Computed values

p(2×1)-O/Mo(110) (0.5 ML, threefold hollow), surface Mo atom (bonded to 2 O and 10 Mo, and to Cl of the adsorbate; 1.1 Å below the adsorbate-free surface's top heavy atom; one of 2 alike) beside reacted Si2Cl6 (split into Cl4Si2 (on O) and 2 × Cl (on Mo)), coverage 0.89 per nm² by r2SCAN on r2SCAN+rVV10 geometries (remark: other products may be lower) -> ground-state Bader charge of Mo 0.74 e, Bader charge on core-ionised Mo, counting the hole's positive charge 0.27 e